Computed values

At the RPBE//rev-vdW-DF2 level, the reaction Ru(acac)3* → Ru(acac)2* + acac* on Ru(0001) precovered with 3.8 NH per nm² (1.59 nm² cell, acac: acetylacetonate) (remark: the barrier may be too high, as the path starts above the reactants' lowest state; DFT didn't follow the whole path; the clean surface's value is doubtful) shows an energy of the transition state less that on the clean surface, both relative to the gas of 1.45 eV.

At the optB88-vdW//rev-vdW-DF2 level, the reaction Mo((CH3)3CN)2(N(CH3)2)2* → Mo(CH3C(CH2)(CH3)N)((CH3)3CN)(N(CH3)2)2* + H* on Mo(110) precovered with 3.4 N(CH3)2 per nm² (surface cell area 1.75 nm²) (remark: the same calculation in rev-vdW-DF2 missed its lab check on clean surfaces' barriers; the layer rearranges into a higher form than its reference, and a lower one may exist; it binds differently on the clean surface) shows an energy of the transition state less that on the clean surface, both relative to the gas of 4.03 eV.